First-principles data

r2SCAN+rVV10 run on monoclinic Ge3 Se4 Sn1 [Cm, monoclinic] (remark: doubtful) finished: conduction-band effective mass = 0.45 mₑ
MS-B86bl run on orthorhombic As1 Mg2 N3 [Cmc21, orthorhombic] finished: conduction-band effective mass = 0.27 mₑ
r²SCAN run on MgCdHgTe3 [P-4m2] finished: conduction-band effective mass = 0.10 mₑ
r2SCAN+D3(BJ) run on orthorhombic Ca1 O4 Zn3 [Amm2, orthorhombic] finished: conduction-band effective mass = 0.26 mₑ
r²SCAN run on monoclinic lithium triniobate [C2/c, monoclinic] finished: conduction-band effective mass = 1.52 mₑ
r²SCAN run on BaCaMgTe3 [Cmcm] finished: conduction-band effective mass = 0.43 mₑ
TASK run on hexagonal S4 Sn1 W1 [P-6m2, hexagonal] finished: conduction-band effective mass = 0.62 mₑ
HSE run on Zr3Si4C7 [R3m] finished: conduction-band effective mass = 0.56 mₑ
GGA-PBEsol run on MgCdHgS3 [P3m1] finished: conduction-band effective mass = 0.10 mₑ
r²SCAN run on cubic As1 Li3 Se4 [P-43m, cubic] finished: conduction-band effective mass = 0.30 mₑ
r²SCAN run on trigonal B2 Ga1 P2 Sb1 [P3m1, trigonal] finished: conduction-band effective mass = 0.33 mₑ
HSE run on rhombohedral Ga5 In1 Sb7 Sc1 [R3m, rhombohedral] finished: conduction-band effective mass = 0.06 mₑ